Calculated properties

The reaction HfCl4 → HfCl3* + Cl* at a full inhibitor layer of 1-octanethiol (bound by OctSH → C8H17S* + ½ H2; 5.7 per nm²), less one molecule per cell, on clean ruthenium (0001) surface (1.57 nm² surface unit cell) was studied in optB88-vdW//r2SCAN+rVV10 (remark: not checked against measurements; the reference layer relaxed to a lower form), where its ΔE$_{r}$ for forming the adsorbed products from the non-interacting reactants equals -1.01 eV.
Within r2SCAN+rVV10, the reaction Hf(OtBu)4 → Hf(OtBu)3* + OtBu* (opening one of the surface's Si-N bonds; Hf(OtBu)4 = tetrakis(tert-butoxo)hafnium) on F/NH-terminated amorphous Si$_{3}$N$_{4}$ (4.3 F nm⁻², 4.3 NH nm⁻²) (1.16 nm² surface unit cell) (remark: not checked against measurements; its edge-sharing tetrahedra may be unusually reactive; one patch of a glass that a learned potential made; the slab has a lower form) is found to have a ΔE$_{r}$ for forming the adsorbed products from the non-interacting reactants of -1.01 eV.
The reaction Hf(NMe2)4 → Hf(NMe2)3* + NMe2* (Hf(NMe2)4 = tetrakis(dimethylamido)hafnium) at a full inhibitor layer of aniline (bound by aniline → C6H6N* + ½ H2; 3.5 per nm²), less one molecule per cell, on tungsten (110) surface with an ordered (2×1) oxygen adlayer in three-fold hollows at half-monolayer coverage (1.70 nm² surface unit cell) was studied in optB88-vdW//r2SCAN+rVV10 (remark: not checked against measurements), where its ΔE$_{r}$ for forming the adsorbed products from the non-interacting reactants equals -0.47 eV.
Within optB88-vdW//r2SCAN+rVV10, the reaction [C3H4F3S]* + HfCl4 → Cl* + [C3H4F3S]HfCl3 at a full inhibitor layer of CF3C2H4SH (bound by CF3C2H4SH + OH* → C3H4SF3* + H2O; 3.3 per nm²) on amorphous HfO$_{2}$ film surface with an areal OH density of 6.7/nm² (1.19 nm² surface unit cell) (remark: not checked against measurements; in the adsorbed product the ligand only bridges to the surface; one patch of a glass that a learned potential made) is found to have a ΔE$_{r}$ for forming the adsorbed products from the non-interacting reactants of -1.06 eV.
The reaction C6H6N* + H2 → aniline + H* at a full inhibitor layer of aniline (bound by aniline + OH* → C6H6N* + H2O; 2.7 per nm²) on Mo native oxide, modeled as a-MoO$_{3}$ with 4.1 OH/nm² (1.46 nm² surface unit cell) was studied in HSE06-D3(BJ)//r2SCAN+rVV10 (remark: r2SCAN+rVV10 missed its lab check on layers' densities and losses; one patch of a glass that a learned potential made), where its ΔE$_{r}$ for forming the adsorbed products from the non-interacting reactants equals 0.38 eV.
Within rev-vdW-DF2//r2SCAN+rVV10, the reaction Ru(chd)(CO)2* + H2 → RuH(CO)2(chd·H)* (and then RuC8H10O2 leaves to the gas) on amorphous Ta2O5 with 4.7 OH per nm², carrying the product of Ru(chd)(CO)3 → Ru(chd)(CO)2* + CO (1.27 nm² cell) (remark: not checked against measurements; one patch of a glass that a learned potential made; the precursor's own reaction is doubtful; the slab has a lower form) is found to have a ΔE$_{r}$ for forming the adsorbed products from the non-interacting reactants of -0.35 eV, an overall reaction energy, separated reactants to separated products of 0.61 eV and an energy required to desorb the gaseous product of 0.96 eV.
The reaction Mo(CO)6 → Mo(CO)5* + CO on Si(110), with one H on each top Si atom (1.25 nm² cell) was studied in optB88-vdW//r2SCAN+rVV10 (remark: not checked against measurements), where its ΔE$_{r}$ for forming the adsorbed products from the non-interacting reactants equals 0.37 eV, its overall reaction energy, separated reactants to separated products equals 0.53 eV and its energy required to desorb the gaseous product equals 0.16 eV.
The reaction MoCl5 → MoCl4* + Cl* (opening one of the surface's Si-Ge bonds) on Si$_{0.5}$Ge$_{0.5}$(100) with Si–Ge dimers each carrying OH on the Si and H on the Ge, the OH alternating sides along the row (1.22 nm² surface unit cell) was studied in HSE06-D3(BJ)//r2SCAN+rVV10 (remark: not checked against measurements; one random arrangement of the alloy), where its reaction energy from the separated reactants to the adsorbed products, with the surface annealed equals -2.32 eV.
Within r2SCAN+rVV10, the reaction MoF6 → MoF4* + F* + F* at a full inhibitor layer of pyridine (bound by pyridine → C5H4N* + ½ H2; 4.6 per nm²) on clean molybdenum (110) surface (1.54 nm² surface unit cell) (remark: not checked against measurements; the inhibitors move aside, over an unknown barrier) is found to have a ΔE$_{r}$ for forming the adsorbed products from the non-interacting reactants of -2.66 eV.
Within HSE06-D3(BJ)//r2SCAN+rVV10, the reaction Ru(chd)(CO)2* + H2 → RuH(CO)2(chd·H)* (and then RuC8H10O2 leaves to the gas) on Ru(chd)(CO)$_{3}$-dosed a-Al$_{2}$O$_{3}$, 7.2 OH/nm², i.e. Ru(chd)(CO)$_{3}$ → Ru(chd)(CO)$_{2}$* + CO (1.11 nm² surface unit cell) (remark: not checked against measurements; one patch of a glass that a learned potential made; the path runs on past a lower product; the slab has a lower form) is found to have a ΔE$_{r}$ for forming the adsorbed products from the non-interacting reactants of 0.35 eV, an overall reaction energy, separated reactants to separated products of 1.47 eV and an energy required to desorb the gaseous product of 1.12 eV.
The reaction Ru(tmm)(CO)3 → Ru(tmm)(CO)2* + CO* (Ru(tmm)(CO)3 = tricarbonyl(trimethylenemethane)ruthenium) at a full inhibitor layer of (dimethylamino)trimethylsilane (bound by SiMe3(NMe2) → SiC5H14N* + ½ H2; 1.9 per nm²) on clean iridium (111) surface (1.59 nm² surface unit cell) was studied in r2SCAN+rVV10 (remark: not checked against measurements; the inhibitors move aside, over an unknown barrier), where its ΔE$_{r}$ for forming the adsorbed products from the non-interacting reactants equals -1.50 eV.
Within r2SCAN+rVV10, the reaction C4H10O3P* + H2 → BuPO3H2 + H* at a full inhibitor layer of butylphosphonic acid (bound by BuPO3H2 + OH* → PC4H10O3* + H2O; 1.4 per nm²) on amorphous WO3 with 4.1 OH per nm² (a model of tungsten's native oxide) (1.46 nm² cell) (remark: this method missed its lab check on layers' densities and losses; one patch of a glass that a learned potential made; other bonds change too) is found to have an overall reaction energy, separated reactants to separated products of 2.51 eV and an energy required to desorb the gaseous product of 1.26 eV.